Simulation summary

| Formula | Functional | Remark | Enthalpy change of dissociation at 298 K [kJ/mol] |
|---|---|---|---|
| gas-phase reaction Ir2Cl6 → 2 IrCl3 | ωB97M-V//PBE0-D3(BJ) | not checked against measurements; an entropy counts only the lowest spin's states; spin-contaminated; a ground state's spin is unsure | 197.8 |